DFT results

At the r2SCAN+rVV10//rev-vdW-DF2 level, the reaction SiClF* → SiF* + Cl* on Si-terminated ZrSi2(021) (axes c < a < b) (remark: not checked against measurements) shows a reaction energy (each species adsorbed separately) of -0.76 eV.
According to HSE06-D3(BJ)//r2SCAN+rVV10, the etch step (*N)2(*NH)Si(NH2) + HF(g) + H2O(g) → (*N)2SiF(NH2)···*NH2 + H2O(g) (HF adding across the Si-N back bond (to *NH), with H2O as the proton's relay) on amorphous Si3N4 with 4.3 NH2 and 4.3 NH per nm² (at the Si that starts bonded to N at 1.71, N at 1.71, N at 1.81 and N at 1.85 Å, 1.16 nm² cell) (remark: not checked against measurements; its edge-sharing tetrahedra may be unusually reactive; one patch of a glass that a learned potential made; one site of one small amorphous model; other bonds change too; the surface is metastable, as it has a lower form) has a reaction energy (from the separated reactants to the separated products) of -2.66 eV.
According to RPBE//rev-vdW-DF2, the reaction Si3H8* + Cl* → SiH3SiH2SiH2* + HCl* on Si-terminated tetragonal WSi2(112) precovered with 8.0 Cl per nm² (1.24 nm² cell) (remark: not checked against measurements; the surface itself rearranges; the layer rearranges into a lower form than its reference; the layer has a lower arrangement that the search missed; may include a further rebuilding of the surface) has a reaction energy (each species adsorbed separately) of 0.90 eV.
At the HSE06-D3(BJ)//r2SCAN+rVV10 level, the reaction GaCl3(g) → GaCl2* + Cl* (dissociative adsorption; GaCl2 goes to the N rest atom and Cl to the Al adatom) at an adatom and the nearest rest atom (bare Al and bare N) on Al-adatom-stabilized clean AlN(0001̄)-(2×2) surface (1.00 nm² cell) (remark: not checked against measurements; other bonds change too) shows a reaction energy (from the separated reactants to the product) of -5.10 eV.
According to optB88-vdW//rev-vdW-DF2, *H₂O → *OH + *H on C₆H₆*-precovered Mo(110), 1.7 C₆H₆* nm⁻² (1.75 nm² cell) (remark: not checked against measurements) has a reaction energy (each species adsorbed separately) of -1.39 eV.
According to optB88-vdW//rev-vdW-DF2, the splitting of surface-bound SiBrI₃ into surface-bound SiBrI₂ and one iodine adatom on the molybdenum/silicon-terminated (110) face of tetragonal MoSi₂ (remark: not checked against measurements) has a reaction energy (each species adsorbed separately) of -0.78 eV.
According to RPBE//rev-vdW-DF2, Ir(cyclo-CH₂CH₂CHCHCH₂CHCHCH)* → Ir* + cyclo-CH₂CH₂CHCHCH₂CHCHCH* on Ir(100) (remark: this method puts whole depositions too far uphill) has a reaction energy (each species adsorbed separately) of 0.48 eV.
At the rev-vdW-DF2//r2SCAN+rVV10 level, the etch step (*Ge)2SiCl2 + Cl(g) → (*Ge)SiCl3 + *Ge• (Cl• breaking the Si-Ge back bond, from the Si side; once the site has reacted with 1 Cl2) on Cl-terminated Si₀.₅Ge₀.₅(100)-(2×1) surface with one Cl per dimer atom (at a site where one Si atom starts bonded to Cl at 2.03, Cl at 2.09, Ge at 2.37, Ge at 2.43 Å, 1.22 nm² cell) (remark: not checked against measurements; includes the strain of a crowded layer; one random arrangement of the alloy; the path was followed in a higher electronic state; without the halogen atom's spin-orbit coupling) shows a reaction energy (from the separated reactants to the product) of -2.64 eV.
According to RPBE//r2SCAN+rVV10, the etch step *NH2 + *NH → *N + NH3(g) (NH3 forming from NH2 and a neighbouring NH; once the site has reacted with 3 HF) on pristine TiN(100) surface (1.16 nm² cell) (remark: not checked against measurements; its electronic state is in doubt; the initial surface may have a lower form; the reference surface relaxed to a lower form) has a reaction energy (to the adsorbed products, before desorption) of -0.92 eV.
At the optB88-vdW//rev-vdW-DF2 level, the reaction H2* + F* → HF* + H* on Rh(111) precovered with 11.9 F per nm² (1.01 nm² cell) (remark: not checked against measurements; an adsorbed state may be short-lived) shows a reaction energy (each species adsorbed separately) of -1.64 eV.
According to RPBE//r2SCAN+rVV10, the reaction O-H* + WF6 → O-WF5* + HF (first ligand exchange) on (010)-oriented β-Ga₂O₃ with a hydroxylated surface, 5.8 terminal and 5.8 bridge-bonded OH per nm² (1.37 nm² cell) (remark: not checked against measurements) has a reaction energy (from the separated reactants to the separated products) of 0.25 eV, a reaction energy (from the separated reactants to the separated products, at the best site found) of -0.02 eV, a reaction energy (from the separated reactants to the adsorbed products, before desorption) of -0.01 eV and a desorption energy of the gaseous product of 0.26 eV.
According to optB88-vdW//rev-vdW-DF2, the reaction Hf(cyclo[CCHCHCHCH])CpCl2* → HfCpCl2* + cyclo[CCHCHCHCH]* on Hf/N-terminated HfN(100) (remark: this method puts whole depositions too far uphill) has a reaction energy (each species adsorbed separately) of 0.55 eV.
According to rev-vdW-DF2//r2SCAN+rVV10, the etch step (*Ge)(*GeH)GeH2 + H(g) → (*GeH)GeH3 + *Ge• (H• breaking the Ge-Ge back bond; once the site has reacted with 1 H2) on Ge(110) with one H bonded to every outermost Ge atom (1.36 nm² cell) (remark: not checked against measurements) has a reaction energy (from the separated reactants to the product) of -1.63 eV.
At the r2SCAN+rVV10//rev-vdW-DF2 level, Al(C₂H₅)–aminoalkoxide bond scission, Al(C₂H₅)(dmap)* → Al(C₂H₅)* + dmap*, on the aluminum-terminated NiAl(100) surface (dmap: 1-dimethylamino-2-propoxide) (remark: this method puts whole depositions too far uphill) shows a reaction energy (each species adsorbed separately) of -0.29 eV.
According to RPBE//rev-vdW-DF2, breakdown of SiBr(CH₃)₂ already adsorbed on tungsten (110) into SiBrCH₃* and CH₃* (remark: not checked against measurements) has a reaction energy (each species adsorbed separately) of 0.25 eV.
At the rev-vdW-DF2 level, cod dissociation from adsorbed CuO(cod) on Cu(111) (cod: 1,5-cyclooctadiene) (remark: this method puts whole depositions too far uphill) shows a reaction energy (each species adsorbed separately) of 1.11 eV.
According to rev-vdW-DF2//r2SCAN+rVV10, the reaction F* + H* → HF(g) (recombinative desorption) at neighbouring atoms of two dimers in one row (Ge-F and Sn-H) on Ge(001) 2×1 surface without co-adsorbates (2.56 nm² cell) (remark: not checked against measurements) has a reaction energy (to the separated products) of 0.72 eV, a reaction energy (to the adsorbed products, before desorption) of 0.52 eV and a desorption energy of the gaseous product of 0.20 eV.
At the RPBE//rev-vdW-DF2 level, C₂H₅* dissociation into CH₃* and CH₂* on the Al/Ru-terminated RuAl(110) surface (remark: not checked against measurements) shows a reaction energy (each species adsorbed separately) of 0.18 eV.
According to RPBE//rev-vdW-DF2, the reaction Zr(CH3)F3* + H* → ZrF3* + CH4* on Al-terminated D023-ZrAl3(110) (remark: this method puts whole depositions too far uphill) has a reaction energy (each species adsorbed separately) of -0.03 eV.
According to RPBE//r2SCAN+rVV10, the etch step Br2(g) → 2 Br (each on 1 Si), with the surface's Si-Si and Si-Si and Si-Si parted, and Si-Si formed (Br2 breaking its Br-Br bond) on bare Si(111), with adatoms and rest atoms (2×2) (1.54 nm² cell) (remark: not checked against measurements) has a reaction energy (from the separated reactants to the product) of -2.38 eV.
At the rev-vdW-DF2//r2SCAN+rVV10 level, the etch step *NbF3 + *F → NbF4(g) (the Nb is an adatom, and takes F from the terrace) on Nb(110) with its terrace covered by 0.8 F per nm² (1.23 nm² cell) (remark: not checked against measurements) shows a reaction energy (to the adsorbed products, before desorption) of -0.11 eV.
According to rev-vdW-DF2//r2SCAN+rVV10, the reaction H* + H* → H2(g) (recombinative desorption) at two top atoms that face each other across a trough (Ga-H and P-H) on (110) surface of GaP, otherwise clean (1.25 nm² cell) (remark: not checked against measurements) has a reaction energy (to the separated products) of 0.04 eV.
At the RPBE//rev-vdW-DF2 level, CH₂NH₂* → CH₂NH* + H* on Al/Cu-terminated η2-CuAl(001) (axes b < c < a) (remark: not checked against measurements) shows a reaction energy (each species adsorbed separately) of 0.30 eV.
At the PBE0-D3(BJ) on r2SCAN+rVV10 geometries level, the reaction Hf-O + H2 → Hf-H + H-O of one molecule with one Hf-O bond in a-HfAl₂O₅ (at one 2.09 Å bond picked for a low transition state, with the attacked Hf bonded to 6 O, and the leaving O to 2 Al and 1 Hf at angles of 99° and 111° to the bond) (remark: the same calculation in r2SCAN+rVV10 missed its lab check on reaction energies; a learned potential made the glass; other bonds change too; the search is unsure in glasses with a metal; the attacked bond doesn't fully break) shows a reaction energy (from the free gas and the empty glass, negative if favourable) of 0.88 eV.